DFT results

Crystal	Space group	Method	Result
C4H10BClN2O	P-1	r2SCAN+rVV10 shifted to the HSE06 gap	refractive index at 589 nm for light polarized at 22° to b 1.55; n at 589 nm along the indicatrix axis 22° from the crystallographic c axis 1.57; refractive index at 589 nm in a direction 20° from the a axis 1.71
Ca<sub>3</sub>Fe<sub>2</sub>O<sub>5</sub>Cl<sub>2</sub>	I4/mmm	r2SCAN+U+rVV10 shifted to the HSE06 gap	n<sub>o</sub>(589 nm) 2.09; n (E ∥ c, λ = 589 nm) 2.03